DFT results

Task: estimate the OFR2 result for CsBrF2 (R-3m).
Answer: me* 1.28 m_0